1. orthorhombic BaSrZr2O6 (Cmcm, #63), biaxially strained by -1.6% in the (001) plane: r2SCAN longest O–X distance (X = first-shell neighbor) 2.123 Å, strain along the (001) plane normal 1.230 %
2. orthorhombic W3MoO12 (Amm2, #38), uniaxial strain ε = +2.4% along [010]: r2SCAN longest O–X distance (X = first-shell neighbor) 1.909 Å, mean lateral strain ε_lat -0.890 %
3. orthorhombic disilicon dinitride oxide (Cmc2_1, #36), uniaxial strain ε = -0.5% along [001]: PBE longest O–X distance (X = first-shell neighbor) 1.639 Å, mean lateral strain ε_lat 0.060 %
4. o-hafnia (Pca2_1, #29), biaxially strained by -0.75% in the (001) plane: PBE longest O–X distance (X = first-shell neighbor) 2.240 Å, strain along the (001) plane normal 0.444 %
5. triclinic CaGe2O5 (P-1, #2), uniaxial strain ε = -1.5% along [010]: PBE longest O–X distance (X = first-shell neighbor) 1.988 Å, mean lateral strain ε_lat 0.745 %
6. SnGe2SiO8 (Pmmm), -0.75% biaxial strain in the (001) plane: PBE longest O–X distance (X = first-shell neighbor) 1.976 Å, strain along the (001) plane normal 0.179 %
7. monoclinic AgCu7O4 (C2/m, #12), biaxially strained by +4.5% in the (001) plane: PBEsol longest O–X distance (X = first-shell neighbor) 1.863 Å, strain along the (001) plane normal -7.507 %
8. orthorhombic MnTiO2Br2 (Pmm2, #25), biaxially strained by +1% in the (001) plane: rev-vdW-DF2 longest O–X distance (X = first-shell neighbor) 2.113 Å, strain along the (001) plane normal -0.900 %
9. orthorhombic SnSi3O8 (Cmmm, #65): r2SCAN longest O–X distance (X = first-shell neighbor) 2.173 Å
10. monoclinic silica (C2, #5), biaxially strained by +2% in the (001) plane: PBE longest O–X distance (X = first-shell neighbor) 1.657 Å, strain along the (001) plane normal -1.546 %
11. orthorhombic tantala (Pmm2, #25), uniaxial strain ε = -2.4% along [010]: PBEsol longest O–X distance (X = first-shell neighbor) 2.132 Å, mean lateral strain ε_lat 0.523 %
12. TaNbO5 (Pmn21), -3% uniaxial strain along [001]: r2SCAN longest O–X distance (X = first-shell neighbor) 2.172 Å, mean lateral strain ε_lat 1.058 %